Tm3Al2 in P42/mnm, no. 136, interstitial Tm diffusion, path: the easiest; r2SCAN on a learned potential's paths; migration barrier: 0.27 eV
Sr5Sn2As6 in Pbam, no. 55, interstitial As diffusion, path: the easiest; HSE06 on a learned potential's paths; migration barrier: 0.93 eV
Cu2InGaS4 in I-4, Cu migration by the interstitial mechanism, charge: 1, path: the easiest; r2SCAN on a learned potential's paths; migration barrier: 0.08 eV
rhombohedral lithium tantalate, interstitial Hf diffusion, +4 charge state; DFT-HSE06; migration barrier (within the (0 0 1) plane): 4.49 eV
Ga2O3, F migration by the vacancy mechanism, β-phase, on O's site, paired with a vacancy of O, charge +1; RPA+ on HSE06's orbitals (remark: this method missed its lab check); migration barrier (along [0 1 0]): 3.58 eV
4H-silicon carbide, v(C)-mediated B(C) diffusion, -1 charge state; RPA+ on HSE06's orbitals (remark: this method missed its lab check); migration barrier (within the (0 0 1) plane): 4.17 eV
rhombohedral LAO, O vacancy diffusion, +2 charge state; DFT-HSE06 (remark: not checked against measurements); migration barrier (one hop, over the second shortest distance, 2.70 Å): 0.64 eV
garnet YAG, interstitial Sn diffusion, +4 charge state; DFT-HSE06 (remark: r2SCAN's barrier changed by -0.30 eV from the smaller supercell to the larger, so it may not be converged in the cell's size; In r2SCAN a form with the displaced host atom further from the guest, or the host further rearranged, lies up to 0.2 eV below the lowest compact form); migration barrier (in all three dimensions): 1.94 eV
rock salt yttrium nitride in Fm-3m, no. 225, Y vacancy diffusion, ion charge: 3, path: the easiest; HSE06 on a learned potential's paths; migration barrier: 3.00 eV
bixbyite scandia, interstitial B diffusion, +3 charge state; DFT-HSE06; migration barrier (in all three dimensions): 2.34 eV
zinc blende indium phosphide, interstitial Ge diffusion, +2 charge state; DFT-r2SCAN; migration barrier (in all three dimensions): 1.29 eV
bixbyite indium(III) oxide, interstitial Cr diffusion, +3 charge state, unpaired electrons: 3; DFT-HSE06 (remark: r2SCAN's barrier changed by -0.30 eV from the smaller supercell to the larger, so it may not be converged in the cell's size); migration barrier (in all three dimensions): 1.48 eV
zircon-type ZrSiO4, interstitial Mn diffusion, neutral, unpaired electrons: 3; DFT-r2SCAN; migration barrier (along [0 0 1]): 0.09 eV; upper bound on the migration barrier (in all three dimensions): 2.97 eV
Ba2Ti6O13 in C2/m, no. 12, interstitial Ba diffusion, ion charge: 2, path: the easiest; r2SCAN+U on a learned potential's paths; migration barrier: 2.69 eV
tetragonal tin monoxide, interstitial Cu diffusion, +1 charge state; RPA+ on r2SCAN's orbitals (remark: this method missed its lab check); migration barrier (within the (0 0 1) plane): 0.45 eV
TiO2, Ti migration by the vacancy mechanism, rutile, charge -4; RPA+ on r2SCAN's orbitals (remark: not checked against measurements); migration barrier (one hop, over the shortest distance, 2.95 Å): 1.76 eV